First-principles data

Compound  Case  Theory  Remark  Reaction energy (from the separated reactants to the separated products) [eV]  Desorption energy of the gaseous product [eV]
(0001) facet of LaF₃  ligand transfer F* + Al(CH3)3 → CH3* + AlF(CH3)2, which hands CH3 to a top La atom (originally bonded to 9 F; already with 1 CH3 in place of as many F), 1.33 nm² cell  r²SCAN+rVV10  not checked against measurements; the ligand ends on another atom  0.83  1.09